First-principles data

1. Tl2SCl4Br2 (I4/mmm): PBEsol Hill shear modulus 9.86 GPa, Young's modulus E in the Hill approximation 25.45 GPa, C11 35.32 GPa, C12 10.15 GPa, C13 15.40 GPa
2. potassium hexachlororuthenate(IV) (K2RuCl6) (P-3m1): SevenNet-l3i5 (machine-learned potential) (remark: doubtful: it relaxed to a cell whose proportions differ from the given one's by over 8%) lowest ω_opt(Γ) (< 0 if imaginary) 21.16 cm⁻¹
3. NiCuAl (Imma), at 1.5 GPa: r2SCAN longest Ni bond length in the first coordination shell 2.407 Å, ΔV/V -0.882 %
4. Be1 Se1 Te2 Zn2 (Imm2): HSE06 calculated minimum vertical band gap 2.484 eV
5. ZnAl4As4S (R3m), -1.2% biaxial strain in the (0001) plane: r2SCAN volume per atom 21.9 Å3/atom
6. Cu2 Ir3 (R-3m): r2SCAN enthalpy of formation 0.07 eV/atom
7. N3 P1 Zn2 (Cmc21), +2.4% uniaxial strain along [100]: r2SCAN effective mass of electrons 0.33 m_e
8. C1 N3 Nb2 Zr2 (R-3m): PBEsol enthalpy of formation -1.34 eV/atom